Calculated properties

BEEF-vdW run on Ag2HgSiOTe2Se (Cm) (remark: doubtful: it includes the strain energy of another functional's geometry) finished: formation energy = -0.36 eV/atom
DFT (PBEsol) run on Bi3SbTe6 (P21/m) finished: formation energy = -0.15 eV/atom
r2SCAN meta-GGA run on Cs2KNiF6 (cesium potassium nickel fluoride) (Fm-3m), Cs-site Rb (Rb_Cs), sublattice concentration 1/8 finished: density of states within about 0.4 eV of the Fermi level = 0.431 states/eV per atom, spin polarisation near the Fermi level = -50.48 %, net spin moment of the cell = 12 μB, largest spin moment on one atom = 2.192 μB
SG4 run on Zn2HgS2Te (Imm2) (remark: doubtful: it includes the strain energy of another functional's geometry) finished: formation energy = -0.41 eV/atom
rSCAN run on ordered AlSi0.5Ge0.5O3 (P31m) finished: electron effective mass = 0.47 m_e
r2SCAN meta-GGA run on ordered LaCoGe0.5Si0.5 (P4mm) finished: volume = 20.4 Å³/atom
HSE06 hybrid DFT run on BaAu3Si (barium gold silicide) (R3m), (11-20) surface plane, thickness t = 16.9 Å (remark: doubtful: it includes the strain energy of another functional's geometry) finished: surface energy = 0.75 J/m2
optB86b-vdW run on c-Zr3N4 (I-43d), Rh substituting for Zr, 16.7% Rh (remark: doubtful: the moment doesn't fit the electron count, so bands are partly filled on this k-mesh) finished: net spin moment of the cell = 0.604 μB, largest spin moment on one atom = 0.287 μB
SCAN+rVV10 run on Pb7BaSi4O16 (Pm) (remark: doubtful: it includes the strain energy of another functional's geometry) finished: energy of mixing from Ba2SiO4 and Pb2SiO4 in the Pnma structure = -4.178 meV/atom
TM run on HfTaNb2C4 (hafnium tantalum niobium carbide) (R3m), (11-20) surface plane, thickness t = 7.9 Å finished: calculated band gap = 0.00 eV
DFT-LDA run on HfSiO4 (I41/amd), Fe substituting for Si, 1 in 8 finished: net spin moment of the cell = 2 μB, largest spin moment on one atom = 1.490 μB
r²SCAN+D3(BJ)-ATM run on La3CuO6 (lanthanum copper oxide) (P2/m), (110) surface plane, thickness t = 9.5 Å finished: calculated smallest direct gap = 1.039 eV